Compound  Case  Method  Remark  Result
PtSSe on SnS2 with the S plane at the interface (S-Pt-Se upward), AbC BcA stacking  stacking written from the bottom layer up, anion sites capitalized, lattice mismatch fully accommodated by strain  HSE06 on r²SCAN+rVV10 geometries  not checked against measurements  valence band edge E_v relative to the upper vacuum level (at fractional position 0.31 along the line from Γ to K) -5.995 eV; wavefunction weight on layer 1 from the bottom at the valence band edge E_v 14 %; wavefunction weight on layer 2 from the bottom at the valence band edge E_v 86 %; conduction band edge at M with respect to the vacuum level above the slab -4.193 eV; wavefunction weight on layer 1 from the bottom at the conduction band edge E_c 98 %; wavefunction weight on layer 2 from the bottom at the conduction band edge E_c 2 %
an SnS-type monolayer of Sn2SeTe (Sn and Se above, Sn and Te below)  relaxed from a polar start  r²SCAN+rVV10  not checked against measurements  E_V − E_vac(top) at 0.80 along Γ→X -4.315 eV; conduction-band minimum (CBM) located 0.84 of the way from Γ to Y, measured from the upper-surface vacuum level -3.292 eV